First-principles data

compound	space group	method	result
Fe4As5Se3	P1	DFT-r2SCAN	largest atomic magnetic moment 1.14 μ_B; μ_0M_s 0.01 T; magnitude of the spin polarization at the Fermi level 16 %; FM stabilisation energy against the most favourable competing order -13 meV per magnetic atom
Cd31CmPTe23S8	Cm	DFT-HSE06	calculated band gap 1.50 eV